Simulation summary

When Ge at the Sb position (Ge_Sb) in Ti2SbS (R3m, rhombohedral) (1 of 16 replaced) is calculated with hybrid DFT (HSE06), the electronic density of states near the Fermi level (within about 0.4 eV) is 0.484 states/eV per atom.
When Mg at the Pd position (Mg_Pd) in L12 VPd3 (1 of 24 replaced) is calculated with DFT (LDA), the electronic density of states near the Fermi level (within about 0.4 eV) is 1.028 states/eV per atom, the spin polarization near the Fermi level is 78.41 % and the max. atomic spin moment m_s is 1.571 μ_B.
We ran HISS on IrCu7 (Pmmm) and found that its electronic density of states near the Fermi level (within about 0.4 eV) is 0.287 states/eV per atom.
We ran DFT (r2SCAN) on N substituting for C in YPt2B2C (I4/mmm) (20% N) and found that its electronic density of states near the Fermi level (within about 0.4 eV) is 0.282 states/eV per atom.
We ran optB88-vdW on NbCoAl5 (P4/mmm, tetragonal) and found that its electronic density of states near the Fermi level (within about 0.4 eV) is 0.500 states/eV per atom.
When Al at the Si position (Al_Si) in Ti3Si (Cmcm, orthorhombic) (1 of 8 replaced) is calculated with r²SCAN+SOC, the electronic density of states near the Fermi level (within about 0.4 eV) is 0.892 states/eV per atom.
We ran TM on Pd5AgSi (P4/mmm, tetragonal) and found that its electronic density of states near the Fermi level (within about 0.4 eV) is 0.560 states/eV per atom.
We ran DFT-PBEsol on a neutral La vacancy (V_La) in La2Rh4ZnGe3 (P-4m2, tetragonal) (supercell of 30 atoms) and found that its electronic density of states near the Fermi level (within about 0.4 eV) is 0.553 states/eV per atom.